r²SCAN ΔSCF on r²SCAN+rVV10 geometries gives a surface Ir atom (bonded to 9 Ir, and to N of the adsorbate; 0.1 Å above the adsorbate-free surface's top heavy atom; one of 3 alike) beside intact adsorbed W(NtBu)2(NMe2)2 on clean Ir(111) surface (areal coverage of 0.63 per square nanometer) (remark: its lab check passed, but had no case like this) a core-level Ir 4f7/2 binding energy (from the Fermi level, calibrated to one measured line) of 60.68 eV, a core-level Ir 4f7/2 binding-energy shift (relative to the substrate's own line) of -0.13 eV, an initial-state part of the Ir 4f7/2 shift (relative to the substrate's own line) of -0.24 eV and a final-state (screening) part of the Ir 4f7/2 shift (relative to the substrate's own line) of 0.11 eV.